Computed values

1. Fe2Si (diiron silicide) in P-62m, hexagonal, (10-10)-oriented surface, 22.2 Å thick film: DFT (PBEsol) magnetic moment per atom 1.29 μB per atom